Calculated properties

MgTlF3 [Pm-3m], neutral Cu interstitial, 40-atom cell by HSE06 => theoretical largest Eg near the Fermi energy 2.501 eV, theoretical E_LUMO − E_HOMO 0.000 eV
orthorhombic ordered Mg0.5Cd1.5SnO4 [Imm2] by OFR2 => theoretical largest Eg near the Fermi energy 0.778 eV, theoretical E_LUMO − E_HOMO 0.778 eV